DFT results

TiMoC [R3m], (11-20) surface, 9.1 Å film
functional: PET-OMat-S (machine-learned potential)
E_surf: 3.03 J/m^2

MnCr2TeO8 [Cmmm]
functional: MS0
remark: not the ground state; doubtful: the gap is so narrow that the bands may be crossed or inverted
calculated bandgap: 0.10 eV

InSiTe3 [P-31m], point defect B_Si, 1 of 6 replaced
functional: HSE06+D3(BJ)
calculated width of the largest electronic gap close to EF: 0.889 eV
calculated HOMO-LUMO gap: 0.000 eV

ScZrZn2 [P4/mmm]
functional: r2SCAN+SOC
atomic volume: 18.4 Å³ per atom

Ge2Si2C [Imm2], (100) surface, 7.1 Å film
functional: r2SCAN
calculated bandgap: 0.00 eV

Sc5SbSe5 [C2/m], (100) surface, 5.8 Å film
functional: HSE06
E_vac − E_CBM: 3.37 eV

Rb2ThPbS4 [P2/m], point defect Br_S (next to 1 Pb, 3 Rb and 2 Th), x_Br = 6.25%
functional: PBEsol
remark: doubtful: the moment doesn't fit the electron count, so bands are partly filled on this k-mesh
total spin moment ms of the cell: 0.667 Bohr magnetons
largest on-site spin moment: 0.053 Bohr magnetons

Ca9Sn3O2 [P-3m1], In substituting for Sn (site 2 of 2), 1 in 6
functional: r2SCAN
total spin moment ms of the cell: 1 Bohr magnetons
largest on-site spin moment: 0.086 Bohr magnetons

CsRb2Cr3Se6 [Cm]
functional: PET-OMat-S (machine-learned potential)
atomic volume: 25.9 Å³ per atom

Nb2Se [C2/m]
functional: vdW-DF-cx
D(E) averaged from about 0.4 eV below to about 0.4 eV above EF: 0.614 states/eV per atom

TiPtS4 [P-3m1], point defect Rh_Pt, 1 of 6 replaced
functional: vdW-DF3-opt2
calculated HOMO-LUMO gap: 0.000 eV

Be2ZnTe3 [Cc], (010) surface, 12.2 Å film
functional: r2SCAN
E_surf: 0.39 J/m^2

Ag3CuAl3(110) surface [I4mm], slab thickness = 4.2 Å
functional: PBEsol
E_surf: 1.07 J/m^2

Co4NiCu [P3m1]
functional: BLYP
D(E) averaged from about 0.4 eV below to about 0.4 eV above EF: 0.953 states/eV per atom
spin polarization around the Fermi energy: -60.29 %
largest on-site spin moment: 1.617 Bohr magnetons

BaPtAl6 [P4/mmm], point defect V_Ba^×, simulation box of 32 atoms
functional: MS1
D(E) averaged from about 0.4 eV below to about 0.4 eV above EF: 0.322 states/eV per atom

beta-GaS [P63/mmc], Sb substituting for S, 1 in 16
functional: r2SCAN+D3(BJ)-ATM
substitution energy E_sub: 2.98 eV